Calculated properties

Q: What does r2SCAN give for an In atom (bonded to 5 O at 2.06 to 2.24 Å) in InGaZnO4 in the amorphous phase (undefected host, quenched structure no. 5) (remark: such values missed their lab check, which had only other elements; a learned potential made the glass)?
A: The ¹¹⁵In nuclear quadrupole coupling constant (C_Q) is 319 MHz and the electric-field-gradient (EFG) asymmetry η is 0.29.